Simulation summary

## 4H-SiC(000-1), with one H on each top C atom, recoil ejection of CH from the surface, recoil group: whole CH, direction: outward normal, C-Si bonds to surface: 3, depth of group's C below highest atom: 1.10 Å, cell: 0.98 nm², temperature: 0 K
r2SCAN results
mean length of its C-Si bonds to the surface (before the kick): 1.87 Å
C-H bond length within the group (before the kick): 1.10 Å
total Bader charge of the group (before the kick): -2.06 e